First-principles data

Formula	Symmetry	Case	Theory	Remark	Result
trigonal Co₃NiPt₂Si₃	P3m1	-	DFT (r2SCAN)	-	bulk modulus B0 212 GPa
alpha-diplatinum silicide	-	Re substitutional on Si (Re_Si), sublattice concentration 1/8	HSEsol	-	DOS near EF (about ±0.4 eV) 0.243 states/eV per atom; spin polarization near the Fermi level 5.57 %; total magnetization of the cell 2.15 Bohr magnetons; highest spin moment of any atom 1.608 Bohr magnetons
tetragonal PtSr₂Zn₇	P-4m2	neutral Xe interstitial (Xeᵢ), supercell of 30 atoms	DFT (r2SCAN)	-	largest atomic shift in the host crystal 0.803 Å
tetragonal Ag₅Se₄(001) surface	I4/m	8.6-Å-thick slab	hybrid DFT (HSE06)	doubtful: it includes the strain energy of another functional's geometry	E_surf 0.10 J/m2
Mg2Sc3Ag3	P-1	neutral Mg-on-Ag antisite (8-fold site), 32-atom cell, from the pure elements	DFT (r2SCAN)	-	formation energy 0.48 eV
monoclinic AlAsIn₃P₂Sb	Cm	-	DFT-LDA	-	bulk modulus B0 64 GPa
rhombohedral CsS₂Yb	R-3m	As substitutional on S (As_S), sublattice concentration 1/14	PBE0	4f levels left out; 4f moments left out	computed energy gap between occupied and unoccupied states 1.603 eV; total magnetization of the cell 1 Bohr magnetons; highest spin moment of any atom 0.335 Bohr magnetons
tetragonal RhV₂W(110) surface	P4/mmm	6.4-Å-thick slab	vdW-DF2	-	workfunction 4.94 eV
monoclinic O₄TiV	P2₁/m	-	SevenNet-l3i5 (machine-learned potential)	without LO-TO splitting	highest optical phonon frequency at Γ 922 cm-1
triclinic Bi₂S₃ (bismuth sulfide)	P-1	neutral S vacancy (V_S) (2-fold site), 30-atom simulation cell, Bi-rich chemical potentials	hybrid DFT (HSE06)	doubtful: it includes the strain energy of another functional's geometry	formation energy 0.99 eV
orthorhombic Pt₃Ta	Pmmn	-	DFT (r2SCAN)	-	DOS near EF (about ±0.4 eV) 0.498 states/eV per atom
tetragonal BaGa	I4/mmm	neutral C interstitial (Cᵢ), 64-atom simulation cell, Ba-rich chemical potentials	r2SCAN+SOC	doubtful: it includes the strain energy of another functional's geometry	formation energy 1.26 eV
φ-AgIn2	I4/mcm	-	r2SCAN+SOC	doubtful: it includes the strain energy of another functional's geometry	enthalpy of formation -0.05 eV per atom
monoclinic Hf₂S₁₀VZr₂	C2/m	-	PBEsol+DMFT	-	max. long-lived d moment (PM state) 1.144 Bohr magnetons; largest instantaneous d-shell magnetic moment 1.902 Bohr magnetons
monoclinic Mo₂SeTe₃	P2/m	freestanding sheet, 2-layer	WC	-	ionization potential 5.09 eV
monoclinic Fe₂Pd₅Pt₂	C2/m	-	EAM (force field)	-	lowest optical phonon frequency at Γ (imaginary shown as negative) 76.46 cm-1